Within HSE06 hybrid DFT, an As dangling bond (backed by one Al, one Ga and one In) with added H near the interface of Al2O3 on As-terminated In0.5Ga0.5As(001) (0.8 Å into In0.5Ga0.5As from its As-terminated (001) underside, which forms interface 2 with Al2O3) (remark: one site in one model; the defect moves or rebonds away from this site; a lower structure may be missing; not checked against measurements) is found to have a binding energy (positive if bound) relative to interstitial H 9.1 Å into the In0.5Ga0.5As (Fermi level at the VBM of In0.5Ga0.5As) of 0.40 eV and a binding energy (positive if bound) relative to interstitial H 9.1 Å into the In0.5Ga0.5As (Fermi level at mid-gap of In0.5Ga0.5As) of 0.92 eV.